First-principles data

At the PBEsol+DMFT level, Mo5Hf (#123) shows a largest long-lived d-shell local moment in the paramagnetic state of 0.089 μB, a largest instantaneous d-shell magnetic moment of 1.760 μB and a quasiparticle mass enhancement factor m*/mb of 1.093. According to r²SCAN, BiSn2Ca (#123) has a mass per unit volume of 7.171 g cm⁻³, an average distance from each atom to its closest neighbor of 3.338 angstrom, a cell length a of 4.720 angstrom, a unit cell dimension c of 5.056 angstrom and an average nearest-neighbor distance at the 12-coordinate Bi site of 3.418 angstrom. At the PBEsol level, Cs2AgSb (Cmcm) shows an average volume per atom of 40.1 Å3/atom. At the WC level, AlNi2Mo (#123) shows a D(E) averaged from about 0.2 eV below to about 0.2 eV above EF of 0.856 states/eV per atom. According to r²SCAN, WMoRu5Rh (Amm2) has a bulk resistivity at room temperature of 17.2 μΩ-cm. At the TASK level, Cs2TeF4Br2 (#139) shows a calculated VBM–CBM gap of 3.20 eV. At the SOGGA level, Bi3Y3La3Te2Se (#8) shows an E_f of -1.30 eV/atom. At the LAK level, dhcp copper (remark: doubtful) shows a mean Fermi velocity ⟨vF⟩ of 10.28 10⁵ m/s. At the LDA level, MgCs2H4 (#139) (under uniaxial strain of +1.6% in the [100] direction, other dimensions fixed) shows an elastic strain energy of 0.485 meV atom⁻¹ and a stress along the uniaxial loading direction (positive for tension) of 0.682 GPa. At the LDA level, In2MgSiO6 (#148) shows an elastic Debye temperature θD of 605.4 K. According to r²SCAN+rVV10, Bi2SnSe2Te2 (#160) ((0001) biaxial strain, ε = +1.6%) has an elastic strain energy of 3.479 meV atom⁻¹ and an average in-plane stress (tensile positive) of 1.107 GPa. According to HSE06, B2 PdAl (Pm-3m) (+1.2% biaxial strain in the (001) plane) has a D(E) averaged from about 0.2 eV below to about 0.2 eV above EF of 0.260 states/eV per atom and a mean Fermi velocity ⟨vF⟩ of 12.71 10⁵ m/s. At the r²SCAN level, caesium hydride (CsH) (#160) (remark: without LO-TO splitting) shows a top zone-centre optical mode of 727 cm-1. At the mBEEF level, AlSc3N4 (#139) ((001) biaxial strain, ε = -0.5%) shows an elastic strain energy of 0.608 meV atom⁻¹ and an average in-plane stress (tensile positive) of -2.122 GPa. At the PET-MAD-S 1.6 (machine-learned potential) level, Ir6SiGe (I-42m) (+0.75% uniaxial strain along [001]) shows a lowest zone-center optical phonon frequency (negative if imaginary) of 45.01 cm-1. According to r²SCAN, GaIn2Te3 (#164) ((0001) biaxial strain, ε = -1%) has a D(E) averaged from about 0.2 eV below to about 0.2 eV above EF of 0.386 states/eV per atom, a directionally averaged bare plasma frequency of 5.392 eV, a bare in-plane plasma frequency ωp,ab of 5.365 eV, a (ρλ)_avg over directions of 15.39 10⁻¹⁶ Ω m², a (ρλ)_ab of 15.40 10⁻¹⁶ Ω m² and a c-axis resistivity scaling figure of merit (ρ0λ) of 15.37 10⁻¹⁶ Ω m².